{"formula": "Sr3Bi2S4Te2", "sg": "R-3m", "xc": "DFT-LDA", "remark": "doubtful: it includes the strain energy of another functional's geometry", "E_f [eV/atom]": -1.38}